DFT results

According to r2SCAN+D3(BJ), silver at the palladium position (Ag_Pd) (10-fold site) in ordered PdGe0.5Si0.5 (P4mm, no. 99) (1/16 substitution) has a mean density of states in a window of roughly ±0.4 eV centred on EF of 0.295 states/eV per atom.
According to EAM (force field), a (100) slab of B19 TiAu (Pmma, no. 51) (t_film = 4.6 Å) has a surface formation energy of 1.03 J m⁻².
At the WC level, a (100) slab of Ga3 Pt1 Ru2 (Cmmm, no. 65) (t_film = 8.4 Å) (remark: doubtful: it includes the strain energy of another functional's geometry) shows a surface formation energy of 1.86 J m⁻².
According to PBEsol, calcium at the barium position (Ca_Ba) in Au1 Ba2 Sb1 (P4/mmm, no. 123) (1/16 substitution) has a ΔE_sub of 0.20 eV.
At the PBEsol level, the (110) surface of CoNi2Cu2Al5 (P4mm) (4.1 Å film) shows a work function φ of 4.76 eV.
According to r2SCAN, a (10-10) slab of Br6 Cr1 Cs2 Li1 (P-3m1, no. 164) (t_film = 12.9 Å) has a net spin moment of 0.30 μB per atom.
According to r2SCAN, a (100) slab of Al1 Au2 Ti5 (I4/mmm, no. 139) (t_film = 6.0 Å) has a work function φ of 4.09 eV.
At the HSE06 level, a (001) slab of Ag1 Zn4 (C2/m, no. 12) (t_film = 11.0 Å) (remark: doubtful: it includes the strain energy of another functional's geometry) shows a surface formation energy of 0.89 J m⁻².
At the HSE06 level, a neutral lutetium vacancy defect (Vac_Lu) in Lu2 O5 Ti1 (C2/c, no. 15) (supercell of 32 atoms) shows a computed largest spacing between adjacent energy levels near the Fermi level of 2.000 eV, a computed gap between the highest occupied and lowest unoccupied levels of 1.435 eV, a total magnetization of the cell of 3 μB and a largest on-site spin moment of 0.789 μB.
At the HSE03 level, a (10-10) slab of beta-sodium azide (t_film = 10.5 Å) shows a computed band gap of 2.41 eV.
At the rev-vdW-DF2 level, TaWSe4 (P-6m2) shows a mean density of states in a window of roughly ±0.4 eV centred on EF of 0.390 states/eV per atom.
According to PBEsol, Co1 Fe1 Si1 (Pnma, no. 62) has a mean density of states in a window of roughly ±0.4 eV centred on EF of 1.123 states/eV per atom, a spin polarisation near the Fermi level of -29.25 % and a largest on-site spin moment of 1.510 μB.